Q: What does LAK give for Hf₂PtNiSi₂ in R3m?
A: The average volume per atom is 17.6 Å³/atom.

Task: estimate the PBEsol result for MgHfZrPd in P4mm.
Answer: average volume per atom 19.4 Å³/atom

Task: estimate the r²SCAN result for V₆CrOs₅ in Immm.
Answer: average volume per atom 13.3 Å³/atom

Task: estimate the r2SCAN+SOC result for Cs₂CaF₄ in I4/mmm.
Answer: average volume per atom 21.4 Å³/atom

Task: estimate the MACE-MPA-0 (machine-learned potential) result for YCoNi₃Sn₆ in Cm.
Answer: average volume per atom 19.6 Å³/atom

Task: estimate the MS2 result for Nb₄Co₃IrPb₄ in P4̄3m.
Answer: average volume per atom 18.6 Å³/atom

Task: estimate the PBEsol result for Y₆GaTe₅ in C2/m.
Answer: average volume per atom 27.8 Å³/atom

Q: What does r²SCAN give for RaSrCdSb₂ in Cmc2₁?
A: The average volume per atom is 36.9 Å³/atom.

Task: estimate the PBEsol result for Sc₂Ge₂Te₅ in Cm.
Answer: average volume per atom 27.8 Å³/atom

Task: estimate the r²SCAN result for FeCoNi₁₀ in C2/m.
Answer: average volume per atom 10.6 Å³/atom

Q: What does SevenNet-0 (machine-learned potential) give for CaRh2Si2 in I4/mmm?
A: The average volume per atom is 16.9 Å³/atom.

Q: What does PET-OMat-S+D3(BJ) (machine-learned potential) give for ordered Ba₀.₅Sr₀.₅AgSbSe₃ in Pm?
A: The average volume per atom is 26.3 Å³/atom.